First-principles data

At the r2SCAN+rVV10 level, RbGdSe2 in R-3m shows a mean Bader effective charge Q_B of Rb of 0.79 e, a mean Bader effective charge Q_B of Gd of 1.88 e and a mean Bader effective charge Q_B of Se of -1.33 e.
According to DFT-r2SCAN, tetragonal Nb2FeNiSn2 in I-42d has a mean Bader effective charge Q_B of Nb of 1.09 e, a mean Bader effective charge Q_B of Fe of -0.88 e, a mean Bader effective charge Q_B of Ni of -1.03 e and a mean Bader effective charge Q_B of Sn of -0.14 e.
At the r2SCAN+U level, monoclinic Zn2NiTeO6 in C2/c shows a mean Bader effective charge Q_B of Zn of 1.39 e, a mean Bader effective charge Q_B of Ni of 1.29 e, a mean Bader effective charge Q_B of Te of 3.40 e and a mean Bader effective charge Q_B of O of -1.25 e.
At the r2SCAN+U level, SrMg30TiO32 in P4/mmm shows a mean Bader effective charge Q_B of Sr of 1.46 e, a mean Bader effective charge Q_B of Mg of 1.74 e, a mean Bader effective charge Q_B of Ti of 1.50 e and a mean Bader effective charge Q_B of O of -1.73 e.